Simulation summary

According to PBE, the point defect Ba_i× in barium phosphide (Ba3P4) [Cc] (28-atom cell, P-rich) has a ΔEf of 3.84 eV.
At the LDA level, the (11-20) surface plane of h-BN-type MgO (3.5 Å film) shows a calculated band gap Eg of 3.24 eV. As measured, bulk MgO (Fm-3m) has a band gap of 7.8 eV (direct).
At the PBEsol level, MgAl2Se4 [Fd-3m] shows a mean atomic volume of 22.1 A^3/atom.
At the HSE06 level, YScGaN3 [P3m1] shows a calculated max. energy gap near EF of 1.817 eV and a calculated energy gap between occupied and unoccupied states of 1.817 eV.